Calculated properties

In3P2As (P3m1, No. 156), neutral P monovacancy (site 2 of 2), 24 atoms per supercell, pure elements as reference by DFT (PBEsol) (remark: doubtful) → defect formation energy 2.31 eV
HfZrC2 (Pmmn), neutral Zr vacancy, 32-atom cell, from the pure elements by PET-MAD-S 1.6 (machine-learned potential) → defect formation energy 9.00 eV
LaY2LuO6 (Pm, No. 6), neutral Y monovacancy (4-fold site), 30 atoms per supercell, pure elements as reference by DFT (PBEsol) → defect formation energy 12.05 eV
W2MoGe2Si4 (Cm, No. 8), neutral Si monovacancy (next to 2 Ge, 3 Si and 5 W), 27 atoms per supercell, pure elements as reference by r2SCAN+SOC (remark: doubtful: it includes the strain energy of another functional's geometry) → defect formation energy 2.46 eV
moncheite (PtTe2), neutral O interstitial, tellurium-rich, 27 atoms/cell by DFT (PBE) (remark: doubtful: it includes the strain energy of another functional's geometry) → defect formation energy 0.36 eV
TaNbC2 (R-3m, No. 166), neutral H interstitial, 28 atoms per supercell, pure elements as reference by PW91 (remark: doubtful: it includes the strain energy of another functional's geometry) → defect formation energy 1.86 eV
Si3Ge5 (P-42m), neutral Ge vacancy (next to 4 Ge), under -1% of biaxial strain in the (001) plane, 32-atom cell, Si-rich by DFT (PBEsol) (remark: doubtful: it includes the strain energy of another functional's geometry) → defect formation energy 2.83 eV
MgCdTe2 (R3m, No. 160), neutral Te monovacancy (next to 3 Cd and 1 Mg), 28 atoms per supercell, pure elements as reference by DFT (LDA) (remark: doubtful: it includes the strain energy of another functional's geometry) → defect formation energy 3.01 eV
ZrNb2CN2 (I4/mmm), neutral Zr vacancy, 30-atom cell, from the pure elements by PET-OMat-S (machine-learned potential) → defect formation energy 4.08 eV
HfTiO4 (Pmc21, No. 26), neutral Cu interstitial, 24 atoms per supercell, pure elements as reference by DFT (r2SCAN) → defect formation energy 2.27 eV
Ti4TaNb2Al9 (Pmmm, No. 47), neutral antisite Al on the Ti sublattice (site 2 of 4), 32 atoms per supercell, pure elements as reference by DFT (LDA) → defect formation energy 0.21 eV
BiSbSeTe2 (P-1, No. 2), neutral Sb interstitial, 30 atoms per supercell, pure elements as reference by r2SCAN+D4 (remark: doubtful: it includes the strain energy of another functional's geometry) → defect formation energy 2.26 eV
NaSr2O6Cl (Fm-3m, No. 225), neutral Na monovacancy, 40 atoms per supercell, pure elements as reference by DFT (PBEsol) → defect formation energy 2.77 eV
Pt3S2Se4 (C2/m, No. 12), neutral S monovacancy, 27 atoms per supercell, pure elements as reference by DFT (PBEsol) → defect formation energy 1.94 eV
FeAs2 (Pnnm), neutral As-on-Fe antisite, 24-atom cell, Fe-rich by PET-OMat-S (machine-learned potential) → defect formation energy 3.37 eV
Sc3InN4 (Pmmm, No. 47), neutral N monovacancy (site 3 of 3), 32 atoms per supercell, pure elements as reference by AM05 (remark: doubtful: it includes the strain energy of another functional's geometry) → defect formation energy 2.60 eV